DFT results

## Ti2Ni3 (#12)
AM05 results
density of states within about 0.2 eV of the Fermi level: 0.963 states/eV per atom

## CaLu2Ru (P4/mmm)
GGA-PBEsol results
density of states within about 0.2 eV of the Fermi level: 0.651 states/eV per atom
shear modulus (Hill average): 30.32 GPa
Young's modulus (Hill average): 76.28 GPa
elastic constant C11: 150.3 GPa
elastic constant C12: 11.61 GPa
elastic constant C13: 26.98 GPa